First-principles data

## amorphous Ge35Sb8Se57
r²SCAN+rVV10 results
remark: a learned potential made the glass
density: 4.649 g cm⁻³
Young's modulus of elasticity: 20.287 GPa
⟨CN⟩: 2.797
average bond length: 2.482 Å
E_form: -0.164 eV/atom

## Co0.66B0.34 glass
r2SCAN results
remark: a learned potential made the glass
density: 7.96 g cm⁻³

## Hf0.48Sr0.22La0.2Ba0.1O1.58 glass
r²SCAN+rVV10 results
remark: a learned potential made the glass
density: 7.09 g cm⁻³

## Se0.44Ge0.31Te0.25 glass
r²SCAN+rVV10 results
remark: a learned potential made the glass
density: 4.651 g cm⁻³
Young's modulus of elasticity: 17.823 GPa
⟨CN⟩: 2.633
average bond length: 2.482 Å
E_form: -0.102 eV/atom

## Hf0.83Al0.17Ox glass
r²SCAN+rVV10 results
remark: a learned potential made the glass
density: 8.75 g cm⁻³

## Hf0.66Sc0.2Zr0.14O1.9 glass
r²SCAN+rVV10 results
remark: a learned potential made the glass
density: 7.887 g cm⁻³
Young's modulus of elasticity: 143.334 GPa
average cation coordination number: 6.288
average bond length: 2.106 Å
E_form: -3.737 eV/atom

## Hf0.59Al0.29Y0.12O1.79 glass
r²SCAN+rVV10 results
remark: a learned potential made the glass
density: 7.442 g cm⁻³
Young's modulus of elasticity: 145.000 GPa
average cation coordination number: 5.860
average bond length: 2.062 Å
E_form: -3.616 eV/atom

## Si0.63Al0.27B0.1O1.81 glass
r²SCAN+rVV10 results
remark: a learned potential made the glass
density: 2.34 g cm⁻³